DFT results

## low-density amorphous structure of InGaZnO₄ at 5.24 grams per cubic centimetre, Zn atom (with a share of the trapped electrons; neighbours O at 1.95, 1.99 and 2.03 Å; nearest metal Ga at 2.47 Å; 1.5 Å from the defect) at an O vacancy holding one H (charge -1; as H on metal; the missing O was bonded to 2 Ga and 1 Zn; nearest metals Zn at 1.5 Å, Ga at 1.7 Å, Ga at 2.1 Å, In at 3.3 Å and In at 3.8 Å)
DFT-r2SCAN results
remark: a learned potential made the glass; metals trap two of the electrons, and in HSE06 such forms are almost never as stable as charge +1
defect-induced increase in the s-electron population of the atom's sphere: 0.05